Calculated properties

Task: estimate the binary-encounter-Bethe (BEB) theory on G0W0 levels//ωB97X-D3(BJ) result for gaseous GaBrI (name: bromoiodogallium) (remark: not checked against measurements).
Answer: electron-impact ionization rate coefficient (Maxwellian electrons, kT = 2 eV) 6.7e-16 m³/s, electron-impact ionization rate coefficient (Maxwellian electrons, kT = 3 eV) 4.8e-15 m³/s, electron-impact ionization rate coefficient (Maxwellian electrons, kT = 5 eV) 2.7e-14 m³/s and electron-impact ionization rate coefficient (Maxwellian electrons, kT = 10 eV) 1.2e-13 m³/s

Q: What does binary-encounter-Bethe (BEB) theory on Hartree-Fock orbitals with an ωB97M-V threshold give for gaseous LaCp2(SH) (name: bis(cyclopentadienyl)(sulfanyl)lanthanum) (remark: not checked against measurements)?
A: The electron-impact ionization rate coefficient (Maxwellian electrons, kT = 2 eV) is 1.7e-15 m³/s, the electron-impact ionization rate coefficient (Maxwellian electrons, kT = 3 eV) is 1e-14 m³/s, the electron-impact ionization rate coefficient (Maxwellian electrons, kT = 5 eV) is 5.4e-14 m³/s and the electron-impact ionization rate coefficient (Maxwellian electrons, kT = 10 eV) is 2.4e-13 m³/s.